DFT results

At the HSE06 level, Cu1 Ir1 (Pm-3m, No. 221) shows an elastic tensor component C<sub>44</sub> of 188.8 GPa, a largest atomic spin magnetic moment of 0.931 Bohr magnetons and an isotropic Poisson ratio (VRH) of 0.357.